DFT results

1. Si(110) (rest of the surface covered with H), reaction BH2* + H* → BH* + H2(g) (elimination from an adsorbed fragment; the group's H leaves with the other site's H, and its B atom bonds to that site) at two bonded surface atoms (Si-BH2 and Si-H), cell area 1.25 nm²: HSE06-D3(BJ)//r2SCAN+rVV10 with a ωB97M-V cluster correction (remark: not checked against measurements; an unconfirmed saddle) energy barrier 2.21 eV, activation barrier for the reverse reaction, starting from the adsorbed products 0.10 eV
2. OH-functionalized amorphous SiO2 at 4.1 OH/nm², etch step (*O)2SiF2 + COF2(g) → (*O)SiF3 + *OCOF (COF2 breaking the Si-O back bond; once the site has reacted with 1 HF), Si center, neighbors before reaction F (1.57 Å), F (1.58 Å), O (1.59 Å) and O (1.61 Å), scission of the 1.61 Å bond, 1.45 nm² cell: HSE06-D3(BJ)//r2SCAN+rVV10 (remark: r2SCAN+rVV10 missed its lab check on barriers; one patch of a glass that a learned potential made; one site of one small amorphous model; the surface is metastable, as it has a lower form) intrinsic activation barrier (referenced to the adsorbed reactants) 2.10 eV, ETS (relative to separated reactants) 1.57 eV, backward activation energy Ea,b 2.07 eV
3. LaF3(0001), ligand transfer F* + SiCl(CH3)3 → Cl* + SiF(CH3)3, which hands Cl to a top La atom (originally bonded to 9 F), 1.33 nm² cell: rev-vdW-DF2//r2SCAN+rVV10 (remark: r2SCAN+rVV10 missed its lab check on barriers) ΔE‡ relative to the adsorbed state 0.78 eV, ETS relative to the separated reactants 0.29 eV, reverse activation barrier relative to the adsorbed products 0.37 eV
4. amorphous Si3N4 with 4.3 NH2 and 4.3 NH per 100 Å² of surface, reaction C3H4F3S* → C3H3F3 + S* + H* at a full inhibitor layer of CF3C2H4SH (bound by CF3C2H4SH + NH2* → C3H4SF3* + NH3; 3.4 per nm²), surface cell area 1.16 nm²: optB88-vdW//r2SCAN+rVV10 (remark: r2SCAN+rVV10 missed its lab check on layers' densities and losses; its edge-sharing tetrahedra may be unusually reactive; one patch of a glass that a learned potential made; the slab has a lower form) activation energy barrier 1.87 eV, energy of reaction to the adsorbed products 1.01 eV, reaction energy ΔE, products fully separated 1.62 eV, reaction energy for desorption of the gaseous product 0.60 eV
5. TiN (100), bare, reaction ZnEt2 → C4H9Zn* + H* (by C-H scission, with the H going to the surface's N; ZnEt2 = diethylzinc), surface cell area 1.16 nm²: optB88-vdW//r2SCAN+rVV10 (remark: r2SCAN+rVV10 missed its lab check on barriers) ΔE‡ (from the adsorbed state) 1.40 eV, apparent activation energy relative to the separated reactants 0.36 eV
6. H-passivated 4H-SiC(11-20), reaction SiH3(g) + H* → SiH4(g) (abstraction by a radical) at a surface Si atom, 1.07 nm² supercell: r2SCAN+rVV10 (remark: this method missed its lab check on barriers; a barrierless path may exist) transition-state energy relative to the adsorbed state 0.19 eV, TS energy vs. separated reactants -0.01 eV, Ea,rev (from adsorbed products) 0.26 eV, energetic span δE, max(Ej − Ei) with state j after state i, desorption included 0.19 eV
7. clean Ge(001) 2×1, reaction NH3(g) → NH2* + H* (dissociative adsorption) at the two atoms of one dimer (bare Ge and bare Ge), 2.56 nm² supercell: HSE06-D3(BJ)//r2SCAN+rVV10 (remark: r2SCAN+rVV10 missed its lab check on barriers) transition-state energy relative to the adsorbed state 1.44 eV, TS energy vs. separated reactants 0.28 eV, ΔE‡_rev 1.19 eV
8. hydroxylated monoclinic HfO2(-111), with 2.3 terminal OH and 2.3 bridging OH per nm², reaction O-H* + AlCl3 → O-AlCl2* + HCl (first ligand exchange), 1.31 nm² cell: r2SCAN+rVV10 (remark: this method missed its lab check on barriers; other bonds change too; the saddle covers only part of the step; the saddle may be that of another motion) activation barrier (from the start of the path) 0.00 eV, energy of the transition state with respect to the infinitely separated reactants -2.13 eV, overall barrier height including desorption, max(Ej − Ei) over all states i and later states j 1.40 eV
9. α-phase AlF3(11-20), ligand transfer F* + Sn(acac)2 → acac* + SnF(acac), which hands acac to a top Al atom (originally bonded to 5 F), 1.39 nm² supercell: rev-vdW-DF2//r2SCAN+rVV10 (remark: r2SCAN+rVV10 missed its lab check on barriers; a higher saddle may lie on the way; a lower path may exist; the saddle may be that of another motion) ΔE‡ relative to the adsorbed state 1.05 eV, ETS relative to the separated reactants -0.99 eV, reverse barrier height referenced to an intermediate 1.03 eV
10. otherwise clean Si0.75Ge0.25(001)-2×1, strained to the lattice of Si (−1.0%), reaction Cl* + H* → HCl(g) (recombinative desorption) at the two atoms of one dimer (Ge-Cl and Ge-H), 2.36 nm² cell: rev-vdW-DF2//r2SCAN+rVV10 (remark: r2SCAN+rVV10 missed its lab check on barriers; one random arrangement of the alloy) reaction barrier 1.42 eV, Ea,rev (from adsorbed products) 0.08 eV, energetic span δE, max(Ej − Ei) with state j after state i, desorption included 1.61 eV
11. amorphous MoO3 with 4.1 OH per nm² (a model of molybdenum's native oxide), reaction OH* + AcOH → OAc* + H2O (AcOH = acetic acid), 1.46 nm² cell: ωB97M-V//r2SCAN+rVV10 (remark: r2SCAN+rVV10 missed its lab check on barriers; a lower path may exist; one patch of a glass that a learned potential made) ΔE‡ (from the adsorbed state) 0.62 eV, apparent activation energy relative to the separated reactants -0.37 eV
12. bare CoSi2(111), ending in a Si-Co-Si trilayer, reaction SiMe3(NMe2) → C5H14NSi* + H* (by C-H scission; SiMe3(NMe2) = (dimethylamino)trimethylsilane), 1.10 nm² cell: RPBE//r2SCAN+rVV10 (remark: r2SCAN+rVV10 missed its lab check on barriers) ΔE‡ (from the adsorbed state) 0.29 eV, apparent activation energy relative to the separated reactants 0.74 eV
13. hydroxylated alpha-Al2O3 (0001) surface with 15.3 bridging OH groups per square nanometre, reaction O-H* + (O)2HfCl2* → (O)3HfCl* + HCl (later ligand exchange; following O-H* + HfCl4 → O-HfCl3* + HCl and then O-H* + O-HfCl3* → (O)2HfCl2* + HCl; the grafted Hf is bonded to two O and two OH of the surface), 1.37 nm² supercell: RPBE//r2SCAN+rVV10 (remark: r2SCAN+rVV10 missed its lab check on barriers; no saddle was found) reaction barrier 0.73 eV, energetic span δE, max(Ej − Ei) with state j after state i, desorption included 0.88 eV
14. clean (111) facet of Pt, reaction Mo(cht)(CO)3 → C10H7MoO3* + H* (by C-H scission; Mo(cht)(CO)3 = tricarbonyl(cycloheptatriene)molybdenum), surface cell area 1.07 nm²: r2SCAN+rVV10 (remark: this method missed its lab check on barriers; a lower, reacted state exists; crowded by its periodic images; its electronic state is in doubt; the adsorbed molecule has a nearly broken bond) ΔE‡ (from the adsorbed state) 1.17 eV
15. (100)-(2×1) Si0.5Ge0.5 with one Cl on each dimer atom, etch step (*Ge)(*Si)SiCl2 + Cl(g) → (*Si)SiCl3 + *Ge• (Cl• breaking the Si-Ge back bond, from the Si side; once the site has reacted with 1 Cl2), 1.22 nm² supercell: HSE06-D3(BJ)//r2SCAN+rVV10 (remark: this method missed its lab check on barriers; includes the strain of a crowded layer; its electronic state is in doubt; one random arrangement of the alloy; semilocal DFT tends to lower or remove radicals' barriers; the saddle covers only a later part of the step) activation barrier relative to the initial state -0.06 eV, overall activation barrier (maximum energy increase from any state to a subsequent one) 0.00 eV
16. bare Ru(0001), reaction H2 → H* + H* (dissociative adsorption), 1.01 nm² cell: rev-vdW-DF2//r2SCAN+rVV10 (remark: r2SCAN+rVV10 missed its lab check on barriers) transition-state energy relative to the adsorbed state 0.03 eV, TS energy vs. separated reactants -0.48 eV, ΔE‡_rev 0.69 eV
17. clean (111) facet of Cu, reaction ethanedithiol → HS* + C2H4* + HS* (in which further bonds part too; ethanedithiol = 1,2-ethanedithiol), surface cell area 0.88 nm²: RPBE//r2SCAN+rVV10 (remark: r2SCAN+rVV10 missed its lab check on barriers) ΔE‡ (from the adsorbed state) 0.63 eV, apparent activation energy relative to the separated reactants 0.91 eV
18. clean (110) facet of Ta, reaction aniline → C6H6N* + H* (by C-H scission), surface cell area 1.23 nm²: RPBE//r2SCAN+rVV10 (remark: r2SCAN+rVV10 missed its lab check on barriers) ΔE‡ (from the adsorbed state) 0.44 eV, apparent activation energy relative to the separated reactants -0.90 eV
19. a-Ta2O5 with an OH site density of 4.7 sites/nm², reaction Ru(dmbd)(CO)3 → Ru(dmbd)(CO)2* + CO (Ru(dmbd)(CO)3 = tricarbonyl(2,3-dimethylbutadiene)ruthenium), surface cell area 1.27 nm²: rev-vdW-DF2//r2SCAN+rVV10 (remark: r2SCAN+rVV10 missed its lab check on barriers; one patch of a glass that a learned potential made; other bonds change too; the slab has a lower form) ΔE‡ (from the adsorbed state) 1.77 eV, apparent activation energy relative to the separated reactants 0.80 eV
20. hydroxylated ZrO2(-111) in the monoclinic phase, with 4.5 bridging OH/nm², reaction SiMe3(NMe2) → SiMe3* + NMe2* (SiMe3(NMe2) = (dimethylamino)trimethylsilane), surface cell area 1.33 nm²: optB88-vdW//r2SCAN+rVV10 (remark: r2SCAN+rVV10 missed its lab check on barriers; includes a rearrangement of the surface; the saddle may be that of another motion) ΔE‡ (from the adsorbed state) 1.35 eV
21. GaAs(001)-β2(2×4), clean, reaction AsH3(g) → AsH2* + H* (dissociative adsorption; AsH2 goes to the Ga atom and H to the As atom) at a threefold atom at the trench's edge and the dimer atom that it bears (bare Ga and bare As), 2.55 nm² supercell: HSE06-D3(BJ)//r2SCAN+rVV10 (remark: r2SCAN+rVV10 missed its lab check on barriers) transition-state energy relative to the adsorbed state 1.12 eV, TS energy vs. separated reactants 0.25 eV, ΔE‡_rev 1.42 eV